{"compound": "MnAl2O4 spinel", "space_group": "Fd-3m", "method": "Boltzmann equation in r²SCAN", "remark": "without scattering by spins", "ratio of κL in the most conductive direction to that in the least conductive at 300 K (Boltzmann transport, r²SCAN)": 1.00, "lowest principal lattice thermal conductivity at 300 K from the phonon Boltzmann equation with r2SCAN force constants [W/mK]": 17.30, "isotropic average of the lattice thermal conductivity tensor at 300 K (Boltzmann transport, r2SCAN meta-GGA) [W/mK]": 17.30}